{"compound": "TiAl3-type Ga3Nb", "method": "r²SCAN", "shear modulus [GPa]": 98.3, "Young's modulus [GPa]": 238}
{"compound": "B4Co2Ir2Tm", "space_group": "P42", "method": "PBE", "shear modulus [GPa]": 97.7, "Young's modulus [GPa]": 257}
{"compound": "GdCl3", "space_group": "P63/m", "method": "r²SCAN", "shear modulus [GPa]": 20, "Young's modulus [GPa]": 51}
{"compound": "CaO10U3", "space_group": "P-1", "method": "r²SCAN", "shear modulus [GPa]": 40, "Young's modulus [GPa]": 104}
{"compound": "Hf3B4As", "space_group": "P-6m2", "method": "r²SCAN", "shear modulus [GPa]": 144, "Young's modulus [GPa]": 354}
{"compound": "Al4ScV", "space_group": "F-43m", "system": "spin polarization neglected", "method": "r²SCAN", "shear modulus [GPa]": 93, "Young's modulus [GPa]": 218}
{"compound": "ZnCo2S4", "space_group": "Fd-3m", "method": "r²SCAN", "shear modulus [GPa]": 63, "Young's modulus [GPa]": 160}
{"compound": "FTl", "space_group": "Pbcm", "method": "r2SCAN+rVV10", "shear modulus [GPa]": 9, "Young's modulus [GPa]": 24}
{"compound": "AgCrNaO4", "space_group": "Cmcm", "method": "r2SCAN+rVV10", "shear modulus [GPa]": 25, "Young's modulus [GPa]": 67}
{"compound": "F4GdK", "space_group": "P4/mmm", "method": "r²SCAN", "shear modulus [GPa]": 35, "Young's modulus [GPa]": 90}
{"compound": "chalcopyrite AgAlSe2", "space_group": "I-42d", "method": "r2SCAN+rVV10", "shear modulus [GPa]": 16, "Young's modulus [GPa]": 44}
{"compound": "CaMg2Si2", "space_group": "P4/mmm", "system": "spin polarization neglected", "method": "r²SCAN", "shear modulus [GPa]": 42, "Young's modulus [GPa]": 102}
{"compound": "LaPt2Si2", "space_group": "I4/mmm", "method": "r²SCAN", "shear modulus [GPa]": 51, "Young's modulus [GPa]": 137}
{"compound": "Pr2CoCrO6", "space_group": "P21/c", "method": "r²SCAN", "shear modulus [GPa]": 97, "Young's modulus [GPa]": 247}
{"compound": "Pd5CdAs", "space_group": "P4/mmm", "method": "r²SCAN", "shear modulus [GPa]": 52, "Young's modulus [GPa]": 139}
{"compound": "ordered CoAs0.25P0.75", "space_group": "Pm", "method": "r²SCAN", "shear modulus [GPa]": 108, "Young's modulus [GPa]": 271}
{"compound": "LiO6RbSb2", "space_group": "P63/mcm", "method": "r2SCAN+rVV10", "shear modulus [GPa]": 29.4, "Young's modulus [GPa]": 75.8}
{"compound": "GePtTe", "space_group": "P213", "method": "r²SCAN", "shear modulus [GPa]": 74, "Young's modulus [GPa]": 185}
{"compound": "CdCu2O4", "space_group": "P2/c", "method": "r2SCAN+rVV10", "shear modulus [GPa]": 27, "Young's modulus [GPa]": 73}
{"compound": "AlCrSi", "space_group": "P3212", "method": "r²SCAN", "shear modulus [GPa]": 111, "Young's modulus [GPa]": 273}
{"compound": "double perovskite CuO6Sr2Te", "method": "r²SCAN", "shear modulus [GPa]": 55, "Young's modulus [GPa]": 145}
{"compound": "delafossite AgCrO2", "space_group": "R-3m", "method": "r2SCAN+U", "shear modulus [GPa]": 50, "Young's modulus [GPa]": 136}
{"compound": "C40 Si2V", "space_group": "P6422", "method": "PBE", "shear modulus [GPa]": 148, "Young's modulus [GPa]": 345, "measured": "shear modulus 142 GPa, Young's modulus 331 GPa"}
{"compound": "Eu2FeH6", "space_group": "Fm-3m", "method": "r²SCAN", "shear modulus [GPa]": 36, "Young's modulus [GPa]": 90}
{"compound": "CdGaPt", "space_group": "P4/nmm", "method": "r²SCAN", "shear modulus [GPa]": 16, "Young's modulus [GPa]": 45.6}
{"compound": "RbCuBrCl2", "space_group": "I4/mcm", "method": "r2SCAN+rVV10", "shear modulus [GPa]": 12, "Young's modulus [GPa]": 31}
{"compound": "AuCuGa4La2", "space_group": "Amm2", "method": "r2SCAN+rVV10", "shear modulus [GPa]": 45, "Young's modulus [GPa]": 115}
{"compound": "Hg3O4Tl4", "space_group": "P2/m", "method": "r2SCAN+rVV10", "shear modulus [GPa]": 11, "Young's modulus [GPa]": 30}
{"compound": "PoSnTh", "space_group": "P4/nmm", "method": "r2SCAN+rVV10", "shear modulus [GPa]": 41, "Young's modulus [GPa]": 103}
{"compound": "B3GaOs6", "space_group": "P63/mmc", "method": "r²SCAN", "shear modulus [GPa]": 163, "Young's modulus [GPa]": 422}
{"compound": "Nb2InB2", "space_group": "P4/mbm", "method": "r²SCAN", "shear modulus [GPa]": 86, "Young's modulus [GPa]": 225}
{"compound": "CdFO2Sb", "space_group": "Pnma", "method": "r²SCAN", "shear modulus [GPa]": 24, "Young's modulus [GPa]": 64}